| Compound | Space group | Method | Remark | Energy of formation [eV/atom] |
|---|---|---|---|---|
| YCoRuGe2 | I-4m2 | OFR2 | - | -0.63 |
| Ni7V | No. 225 | PBEsol | - | -0.08 |
| Ir2PbS6 | No. 162 | HSE06 | - | -0.19 |
| Ru3Hf5 | No. 123 | PBEsol | - | -0.54 |
| InAu6Sb | No. 25 | r2SCAN | - | -0.02 |
| SnHgCu2S4 | No. 39 | PBEsol | - | -0.29 |
| Ni4RhTa | No. 216 | PBEsol | - | -0.31 |
| cesium hexafluorotantalate | No. 166 | r2SCAN | - | -3.50 |
| FeLaSrBaO6 | No. 216 | TM | not the ground state | -2.51 |
| Ni2CaSb2 | No. 139 | WC | doubtful: it includes the strain energy of another functional's geometry | -0.51 |
| Ru2Te | P63/mmc | MS2 | doubtful: it includes the strain energy of another functional's geometry | 0.34 |
| GaZnSc | No. 189 | PBEsol | - | -0.48 |
| Tl2Cr5Ti | No. 115 | PET-OMat-S (machine-learned potential) | - | 0.53 |
| YGe2 | No. 141 | r2SCAN | - | -0.58 |
| Sn8Ge3Pb5 | No. 6 | PBEsol | - | 0.15 |
| Zn6IrCdBa | No. 156 | PET-OMat-S (machine-learned potential) | - | -0.04 |